Calculated properties

According to PET-OMat-S (machine-learned potential), LiAu2H6 (P321) has a formation energy of 0.10 eV/atom.